{"compound": "gallium tantalum oxide (GaTaO4)", "space_group": "Pnc2, no. 30", "system": "(010)-oriented surface, film 11.6 angstroms in thickness", "method": "HISS", "electron affinity (EA) [eV]": 4.10}
{"compound": "Hg3STe2(100) slab", "space_group": "Cmc21, no. 36", "system": "film 13.4 angstroms in thickness", "method": "DFT (LDA)", "electron affinity (EA) [eV]": 4.60}
{"compound": "cristobalite-type GeO2(101) slab", "space_group": "P41212, no. 92", "system": "film 8.2 angstroms in thickness", "method": "DFT (LDA)", "electron affinity (EA) [eV]": 5.21}
{"compound": "Y2CF2(11-20) slab", "space_group": "P-3m1, no. 164", "system": "film 9.1 angstroms in thickness", "method": "r2SCAN+D3(BJ)", "electron affinity (EA) [eV]": 1.82}
{"compound": "indium tin selenide (In2SnSe)", "space_group": "I-42d, no. 122", "system": "(110)-oriented surface, film 9.0 angstroms in thickness", "method": "SCAN", "electron affinity (EA) [eV]": 3.94}
{"compound": "Bi2S2Se", "system": "neutral Se vacancy in a sheet, 35-atom cell", "method": "DFT (LDA)", "electron affinity (EA) [eV]": 4.95}
{"compound": "lanthanum oxide (LaO2)", "space_group": "C2/m, no. 12", "system": "(010)-oriented surface, film 4.1 angstroms in thickness", "method": "MVS", "electron affinity (EA) [eV]": 0.55}
{"compound": "YSiO(11-20) slab", "space_group": "R-3m, no. 166", "system": "film 5.6 angstroms in thickness", "method": "DFT-HSE06", "electron affinity (EA) [eV]": 3.36}
{"compound": "HgCd3S2Se2(11-20) slab", "space_group": "R3m, no. 160", "system": "film 6.3 angstroms in thickness", "method": "HSE12", "electron affinity (EA) [eV]": 3.87}
{"compound": "Ba2YNbO6", "space_group": "Fm-3m", "system": "(110) surface, 8.9 Å film", "method": "DFT-PBEsol", "electron affinity (EA) [eV]": 3.00}
{"compound": "ordered LaP0.5As0.5(110) slab", "space_group": "P4/mmm, no. 123", "system": "film 12.1 angstroms in thickness", "method": "DFT-HSE06", "remark": "doubtful: this k-mesh is coarse for a metal", "electron affinity (EA) [eV]": 3.76}
{"compound": "rubidium sodium sulfide (RbNaS)", "space_group": "P4/nmm, no. 129", "system": "(100)-oriented surface, film 11.6 angstroms in thickness", "method": "DFT-HSE06", "electron affinity (EA) [eV]": 1.50}